{"compound": "H-terminated Si(111) with one H per top-layer Si atom", "system": "etch step (*Si)SiF3 + HF(g) → *SiH + SiF4(g) (HF breaking the last Si-Si back bond), 1.15 nm² cell", "method": "rev-vdW-DF2//r²SCAN+rVV10", "remark": "r2SCAN+rVV10 missed its lab check on barriers", "activation barrier relative to the adsorbed state [eV]": 1.46, "transition-state energy relative to the separated reactants [eV]": 1.26, "reverse barrier from the adsorbed products [eV]": 2.45}
{"compound": "4H-SiC(112̄0) with H on all other sites", "system": "reaction H(g) + NH2* → NH* + H2(g) (abstraction by a radical) at a surface Si atom, a neighbouring C bears H, 1.07 nm² cell", "method": "ωB97M-V//r²SCAN+rVV10", "remark": "r2SCAN+rVV10 missed its lab check on barriers", "activation barrier relative to the adsorbed state [eV]": 0.63, "transition-state energy relative to the separated reactants [eV]": 0.68, "reverse barrier from the adsorbed products [eV]": 0.45, "energetic span of the reaction path, desorption included (largest rise from any state to a later one) [eV]": 0.68}